DFT results

- Fe5Ni7 [Cmmm, no. 65]: hybrid DFT (HSE06) (remark: doubtful: it includes the strain energy of another functional's geometry) energy of formation -0.07 eV/atom
- CaLa2Zn [P4/mmm, no. 123], neutral La antisite on the Ca site (La_Ca), 32-atom cell, chemical potentials of the pure elements: AM05 (remark: doubtful: it includes the strain energy of another functional's geometry) defect formation energy 0.12 eV
- Mg7InSn2 [I4/mmm, no. 139], substitutional Bi on the Sn site (Bi_Sn), 25% Bi doping: HSEsol density of states within about 0.4 eV of the Fermi level 0.249 states/eV per atom
- Ba6Ge2O [P21/c, no. 14], substitutional Cl on the O site (Cl_O), 1/4 substitution: DFT (r2SCAN) net spin moment of the cell 1 μB, largest spin moment on one atom 0.042 μB
- YScZnIn [P42/mmc, no. 131]: DFT (r2SCAN) elastic constant C33 88.70 GPa, elastic constant C44 59.49 GPa, Poisson's ratio (Hill average) 0.276, longitudinal speed of sound in a polycrystal 4.511 km/s, transverse speed of sound in a polycrystal 2.510 km/s, elastic Debye temperature 293.8 K
- K2Y2Si2SeS7 [P1, no. 1]: DFT-PBEsol energy of mixing from KYSiS4 and KYSiSe4 in the P21 structure 1.945 meV/atom
- SrCl4 [P-1], (100) surface, 20.3 Å film: DFT-PBEsol ionization energy 7.31 eV
- TaNb2Si2 [P4/mbm]: DFT (r2SCAN) volume 15.8 Å³/atom
- LaMn3Ge2 [P63/mmc, no. 194]: hybrid DFT (HSE06) calculated band gap 0.00 eV
- Rh3Bi2S2 [R-3m], neutral Rh vacancy, 28-atom cell, from the pure elements: r2SCAN+SOC defect formation energy 0.12 eV
- Hg2Zn3S5 [Imm2, no. 44]: DFT-PBEsol mean electron mass 0.09 m_e
- Ba4Sr2Ca3 [C2/m, no. 12]: optB88-vdW density of states within about 0.2 eV of the Fermi level 1.429 states/eV per atom
- (110) Mg2ZrRh surface [P4mm, no. 99], 4.6 Å slab: DFT (r2SCAN) surface energy 1.20 J/m2
- L12 NbRu3, substitutional Mn on the Nb site (Mn_Nb), 1/8 substitution: hybrid DFT (HSE06) (remark: doubtful: the cells may be in different spin or electronic states, so their differences needn't come from the stated change) density of states within about 0.4 eV of the Fermi level 0.771 states/eV per atom
- (100) Rb2CdSnTe4 surface [I-42m, no. 121], 13.1 Å slab: DFT-PBEsol surface energy 0.19 J/m2
- Ti3Pd5 [P4/mmm, no. 123], substitutional Hf on the Ti site (Hf_Ti) (next to 9 Pd and 5 Ti), 1/12 substitution: hybrid DFT (HSE06) density of states within about 0.4 eV of the Fermi level 0.454 states/eV per atom